crystal & space group & functional & remark & result \\
\hline
Ge$_2$HfO$_8$Si & Pmmm, orthorhombic & DFT (r2SCAN) & - & hole mass (harmonic mean over directions) 1.832 m_e \\
Ca$_4$MgS$_3$Te$_2$ & Imm2, orthorhombic & DFT (r2SCAN) & - & hole mass (harmonic mean over directions) 0.429 m_e; highest zone-centre vibration of the computed cell 311.8 cm⁻¹ \\
AsGa$_3$PSb & Cm, monoclinic & DFT (r2SCAN) & - & hole mass (harmonic mean over directions) 0.128 m_e \\
ordered AgGa$_{0.5}$Al$_{0.5}$O$_2$ & I$\bar{4}$, tetragonal & DFT (r2SCAN) & doubtful & hole mass (harmonic mean over directions) 2.648 m_e \\
AlAuS$_2$ & Pccm, orthorhombic & optB88-vdW & - & hole mass (harmonic mean over directions) 0.317 m_e; shear modulus (Hill average) 16.69 GPa; Young's modulus (Hill average) 41.84 GPa; Poisson's ratio (Hill average) 0.253 \\
H6O2ICl & R3m & r2SCAN+rVV10 & - & hole mass (harmonic mean over directions) 2.869 m_e; energy of mixing from H3OI and H3OCl in the R3m structure 7.239 meV/atom \\
CaH$_4$NaRb & I4mm, tetragonal & rev-vdW-DF2 & - & hole mass (harmonic mean over directions) 1.969 m_e \\
As$_2$B$_4$PSb & R3m, rhombohedral & DFT-PBEsol & - & hole mass (harmonic mean over directions) 0.283 m_e; shear modulus (Hill average) 118.5 GPa; Young's modulus (Hill average) 274.9 GPa; elastic constant C11 301.3 GPa; elastic constant C12 55.06 GPa \\
CuIn$_3$P$_2$Se$_2$ & P$\bar{4}$m2, tetragonal & HLE17 & - & hole mass (harmonic mean over directions) 0.232 m_e \\
CaPb3F8 & Pm-3m & rMS-RPBEl & - & hole mass (harmonic mean over directions) 2.572 m_e; energy of mixing from CaF2 and PbF2 in the Fm-3m structure 9.742 meV/atom \\
La$_2$O$_4$Zn & I4/mmm, tetragonal & DFT-PBEsol & - & hole mass (harmonic mean over directions) 0.721 m_e; shear modulus (Hill average) 57.34 GPa; Young's modulus (Hill average) 150.8 GPa; elastic constant C11 228.9 GPa; elastic constant C12 162.0 GPa \\
ordered ZnGa$_{1.5}$Al$_{0.5}$O$_4$ & R$\bar{3}$m, rhombohedral & DFT (LDA) & - & hole mass (harmonic mean over directions) 1.845 m_e \\
BCl$_2$O$_3$RbZn$_2$ & R32, rhombohedral & DFT (r2SCAN) & - & hole mass (harmonic mean over directions) 1.989 m_e \\
SrLiBi & P63/mmc & DFT (r2SCAN) & - & hole mass (harmonic mean over directions) 0.165 m_e \\
RbNaLi2Se2 & P4mm & DFT-PBEsol & - & hole mass (harmonic mean over directions) 0.896 m_e; shear modulus (Hill average) 12.48 GPa; Young's modulus (Hill average) 31.65 GPa; elastic constant C11 54.50 GPa; elastic constant C12 5.37 GPa \\
ordered Mg$_{0.4}$Zn$_{0.6}$S$_{0.4}$Te$_{0.6}$ & Imm2, orthorhombic & DFT (r2SCAN) & - & hole mass (harmonic mean over directions) 0.468 m_e; highest zone-centre vibration of the computed cell 344.7 cm⁻¹ \\
ordered Mg$_{0.25}$Cd$_{0.25}$Zn$_{0.5}$Te$_{0.5}$S$_{0.5}$ & P2, monoclinic & DFT (r2SCAN) & - & hole mass (harmonic mean over directions) 0.349 m_e; highest zone-centre vibration of the computed cell 316.1 cm⁻¹; energy of mixing from MgCdZn2S4 and MgCdZn2Te4 in the P-42m structure 53.43 meV/atom \\
Sr2LaYAg2Se6 & Cm & DFT (r2SCAN) & - & hole mass (harmonic mean over directions) 0.430 m_e; shear modulus (Hill average) 24.74 GPa; Young's modulus (Hill average) 63.90 GPa; Poisson's ratio (Hill average) 0.292; longitudinal speed of sound in a polycrystal 3.888 km/s \\
Ga$_2$GeMgN$_4$ & I$\bar{4}$2m, tetragonal & r2SCAN+rVV10 & - & hole mass (harmonic mean over directions) 0.555 m_e \\
Zn3CdO8 & R-3 & r2SCAN+rVV10 & - & hole mass (harmonic mean over directions) 1.275 m_e; energy of mixing from ZnO2 and CdO2 in the Pa-3 structure 18.47 meV/atom \\
Cs2Au2Zn2TeSe3 & Cm & BEEF-vdW & - & hole mass (harmonic mean over directions) 0.740 m_e; energy of mixing from CsAuZnSe2 and CsAuZnTe2 in the Cmme structure 3.710 meV/atom \\
AgCl$_6$Na$_2$Sc & R$\bar{3}$, rhombohedral & DFT (r2SCAN) & - & hole mass (harmonic mean over directions) 1.755 m_e; highest zone-centre vibration of the computed cell 288.0 cm⁻¹; energy of mixing from Na3ScCl6 and Ag3ScCl6 in the R-3 structure 4.586 meV/atom \\
Al$_2$Cs$_2$SSb$_2$ & C2/m, monoclinic & DFT (LDA) & - & hole mass (harmonic mean over directions) 0.397 m_e \\
Sc3In2YN6 & P2/m & DFT (r2SCAN) & doubtful & hole mass (harmonic mean over directions) 0.681 m_e \\